Task: estimate the r2SCAN+rVV10 result for the reaction Si-N + CH3OH → Si-OCH3 + H-N of one molecule with one Si-N bond in hydrogenated amorphous silicon nitride (SiN:H) with 20% H (modelled as Si44N62H26) (at one 1.79 Å bond picked for a low transition state and for a low product, with the attacked Si bonded to 1 H and 3 N, and the leaving N to 1 H and 2 Si at angles of 109° and 136° to the bond, in the product) (remark: the glass is a bond-switching model; the molecule falls apart with next to no barrier).
Answer: distance of the departing nitrogen atom from the attacked silicon atom 2.60 Å, distance of the molecule's oxygen atom from the attacked silicon atom 1.65 Å, distance between the O of the molecule and the transferred H 2.69 Å and r(leaving N···transferred H) 1.02 Å